{"formula": "cubic AsB", "sg": "F-43m", "case": "biaxial tension, εxx = εyy, σzz = 0, z ⊥ (111)", "xc": "HSE06 on r2SCAN geometries", "remark": "not checked against measurements", "ideal biaxial strength estimated at the r2SCAN peak strain [GPa]": 29.8}